compound, space group, system, theory, remark, average outward relaxation of the first-neighbor shell around the defect [Å], displacement d_max of the most displaced host atom [Å]
AgAl3, Cmmm, "neutral Al-on-Ag antisite, 32-atom cell", PBEsol, -, -0.003, 0.067
Pb3ZrTi2O9, "Pm, monoclinic", "neutral antisite Zr on the Pb sublattice (ZrPb) (4-fold site), 30 atoms/cell", PBEsol, -, 0.035, 0.846
NiGa2S4, "C2/m, monoclinic", "neutral Ga vacancy (VGa), 28 atoms/cell", rev-vdW-DF2, doubtful, -0.252, 0.383
CuAgIn2S4, "P-4m2, tetragonal", "neutral antisite In on the Cu sublattice (InCu), 32 atoms/cell", PBEsol, -, 0.268, 0.360